Calculations on SrYAu2Ga2 [P-3m1] with GGA-PBEsol yield an elastic constant C33 of 84.02 GPa, an elastic constant C44 of 27.19 GPa, a Poisson's ratio (Hill average) of 0.270, a longitudinal speed of sound in a polycrystal of 3.668 km/s, a transverse speed of sound in a polycrystal of 2.060 km/s and an elastic Debye temperature of 242.3 K. With HSE06+D3(BJ), we obtain for Zr2Sn2PtS10 [P-3m1] an elastic constant C33 of 47.34 GPa, an elastic constant C44 of 17.04 GPa and a Poisson's ratio (Hill average) of 0.221. Calculations on TaWNb2C4 [P3m1] with GGA-PBEsol yield an elastic constant C33 of 788.8 GPa, an elastic constant C44 of 100.5 GPa, a Poisson's ratio (Hill average) of 0.291, a longitudinal speed of sound in a polycrystal of 6.828 km/s, a transverse speed of sound in a polycrystal of 3.705 km/s and an elastic Debye temperature of 552.7 K. With HSE, we obtain for TaNi2Al [P4/mmm] an elastic constant C33 of 292.6 GPa, an elastic constant C44 of 128.8 GPa, a Poisson's ratio (Hill average) of 0.320, a longitudinal speed of sound in a polycrystal of 5.382 km/s, a transverse speed of sound in a polycrystal of 2.768 km/s and an elastic Debye temperature of 394.3 K. As measured, TaNi2Al (Heusler, Fm-3m) has a Debye temperature of 299 K. Calculations on Hf2WSe2Te4 [P3m1] with rVV10 yield an elastic constant C33 of 44.98 GPa, an elastic constant C44 of 14.79 GPa and a Poisson's ratio (Hill average) of 0.228. Calculations on BaSeWO6 [P3] with GGA-PBEsol yield an elastic constant C33 of 54.03 GPa, an elastic constant C44 of 28.06 GPa, a Poisson's ratio (Hill average) of 0.319, a longitudinal speed of sound in a polycrystal of 3.674 km/s, a transverse speed of sound in a polycrystal of 1.894 km/s and an elastic Debye temperature of 252.4 K. With GGA-PBEsol, we obtain for NbTa4 [I4/mmm] an elastic constant C33 of 282.2 GPa, an elastic constant C44 of 61.22 GPa, a Drude plasma energy (mean over directions) of 8.431 eV, a Drude plasma energy (in the basal plane) of 8.658 eV, a Drude plasma energy (along c) of 7.957 eV and a resistivity times mean free path, ρλ (mean over directions) of 4.465 10⁻¹⁶ Ω m². Calculations on In2BSb3 [I-4m2] with GGA-PBEsol yield an elastic constant C33 of 86.58 GPa, an elastic constant C44 of 29.39 GPa, a Poisson's ratio (Hill average) of 0.322, a Vickers hardness (empirical estimate) of 3.326 GPa, a longitudinal speed of sound in a polycrystal of 3.765 km/s and a transverse speed of sound in a polycrystal of 1.931 km/s. Calculations on Zn5S4Te [R3m] with GGA-PBEsol yield an elastic constant C33 of 133.8 GPa, an elastic constant C44 of 25.90 GPa, a Poisson's ratio (Hill average) of 0.305, a longitudinal speed of sound in a polycrystal of 4.907 km/s, a transverse speed of sound in a polycrystal of 2.600 km/s and an elastic Debye temperature of 314.4 K. With HSE, we obtain for Ru6ZnSi [P4/mmm] an elastic constant C33 of 419.1 GPa, an elastic constant C44 of 135.9 GPa, a Poisson's ratio (Hill average) of 0.337, a longitudinal speed of sound in a polycrystal of 6.275 km/s, a transverse speed of sound in a polycrystal of 3.113 km/s and an elastic Debye temperature of 440.9 K. Calculations on WTa2VC3 [R3m] with GGA-PBEsol yield an elastic constant C33 of 498.5 GPa, an elastic constant C44 of 101.5 GPa, a Poisson's ratio (Hill average) of 0.301, a longitudinal speed of sound in a polycrystal of 6.063 km/s, a transverse speed of sound in a polycrystal of 3.236 km/s and an elastic Debye temperature of 480.8 K. With GGA-PBEsol, we obtain for KGaSi [P63/mmc] an elastic constant C33 of 46.00 GPa, an elastic constant C44 of 13.68 GPa, a Poisson's ratio (Hill average) of 0.204, a longitudinal speed of sound in a polycrystal of 4.981 km/s, a transverse speed of sound in a polycrystal of 3.036 km/s and an elastic Debye temperature of 335.0 K.